First-principles data

Compound & Symmetry & System & Theory & Remark & Result \\
\hline
orthorhombic indium gallium arsenide (InGa$_2$As$_3$) & Imm2, No. 44 & - & rev-vdW-DF2 & - & theoretical band gap 0.00 eV \\
DyCeFe2Si2 & P4mm & +1% biaxial strain in the (001) plane & DFT-PBEsol & - & lattice constant a 4.036 Å; lattice constant c 6.396 Å; density 7.500 g/cm³; mean distance to the nearest neighbour 2.498 Å; shortest distance from Si to its first shell of neighbours 2.317 Å; longest distance from Si to its first shell of neighbours 2.332 Å \\
o-hafnium dioxide & Pca2$_1$, No. 29 & - & WC & - & energy relative to the P21/c structure 14.85 meV/atom \\
monoclinic Mg$_2$GeSiO$_6$ & Cc, No. 9 & - & DFT-r2SCAN & - & volume 11.3 Å³ per atom \\
monoclinic elemental selenium (Se) & C2/m, No. 12 & pressurized to 3 GPa & DFT-r2SCAN & - & longest distance from Se to its first shell of neighbours 3.053 Å; change in volume -4.802 % \\
orthorhombic lanthanum lutetium aluminum oxide (La$_2$LuAl$_3$O$_9$) & Cmmm, No. 65 & pressurized to 6 GPa & PET-OMat-S (machine-learned potential) & - & volume 10.4 Å³ per atom \\
tetragonal Nb-Ag compound NbAg & P4/mmm, No. 123 & under biaxial strain of +3% in the (001) plane & DFT-PBEsol & - & volume 17.1 Å³ per atom \\
monoclinic In$_4$AlGaSe$_3$S$_3$ & Cm, No. 8 & under biaxial strain of +1% in the (001) plane & PBE+D3(BJ) & - & mean electron effective mass 0.25 electron masses \\
tetragonal ordered Si$_{0.5}$Sn$_{0.5}$ & I$\bar{4}$m2, No. 119 & - & DFT-PBE & - & theoretical band gap 0.00 eV \\
orthorhombic Au-Cu-Sn compound AuCuSn$_8$ & C222, No. 21 & +1.6% strain along [010], no Poisson relaxation & vdW-DF-cx & doubtful & density of states within about 0.2 eV of the Fermi level 0.475 states/eV per atom \\
alpha-BIBO & - & - & DFT-PBE & - & longest distance from B to its first shell of neighbours 1.506 Å \\
trigonal BaSr$_2$Ti$_2$SnO$_9$ & P3m1, No. 156 & under biaxial strain of +3% in the (11$\bar{2}$0) plane & DFT-PBE & - & lattice constant a 5.793 Å; lattice constant c 7.190 Å; density 5.458 g/cm³; mean distance to the nearest neighbour 2.107 Å; shortest distance from Ba to its first shell of neighbours 2.800 Å; longest distance from Ba to its first shell of neighbours 3.102 Å \\
GaSb & P63/mmc & - & DFT-r2SCAN & doubtful: it includes the strain energy of another functional's geometry & energy relative to the wurtzite structure 321.8 meV/atom \\
PbRu2SnO6 & P4/mmm & at 8 GPa & DFT (LDA) & - & lattice constant a 3.844 Å; lattice constant c 7.647 Å; density 9.170 g/cm³; mean distance to the nearest neighbour 2.072 Å \\
cubic titanium trialuminide & - & - & DFT-PBEsol & - & volume 15.4 Å³ per atom \\
hexagonal strontium rhenium hydride (Sr$_3$ReH$_7$) & P6$_3$/mmc, No. 194 & - & AM05 & - & theoretical band gap 1.05 eV \\
tetragonal strontium lanthanum scandium oxide (SrLaScO$_4$) & I4mm, No. 107 & - & DFT-PBEsol & - & lowest optical phonon at the zone centre (negative if imaginary) -70.74 cm⁻¹; mean electronic relative permittivity 4.700; long-wavelength refractive index (mean over directions) 2.168; birefringence (extraordinary less ordinary index) 0.036 \\
rhombohedral CaSb$_2$TiS$_6$ & R3, No. 146 & - & PBEsol+U & - & hole mass (harmonic mean over directions) 0.546 m_e \\
HfNbO4 & P-4m2 & -1.2% uniaxial strain along [110] & DFT-PBE & - & theoretical band gap 0.00 eV \\
trigonal Nb$_3$VC$_3$Si & P3m1, No. 156 & - & DFT-PBE & - & density of states within about 0.4 eV of the Fermi level 0.502 states/eV per atom \\
Zn4Se3Te & - & sheet & DFT-PBE & doubtful & ionization potential 5.41 eV \\
cubic Ir-Co compound IrCo$_3$ & Pm$\bar{3}$m, No. 221 & in the unit cell of TiCo$_3$ & DFT-PBE & - & net magnetic moment 1.24 μB per atom \\
orthorhombic strontium lead tin oxide (SrPbSn$_2$O$_6$) & Amm2, No. 38 & +3% strain along [010], no Poisson relaxation & MACE-MPA-0 (machine-learned potential) & - & energy relative to the unstrained cell 7.539 meV/atom; uniaxial stress, positive in tension 5.498 GPa \\
tetragonal AZTS (Ag$_2$ZnSnS$_4$) & I$\bar{4}$2m, No. 121 & under biaxial strain of +0.8% in the (100) plane & DFT-PBEsol & - & volume 22.3 Å³ per atom \\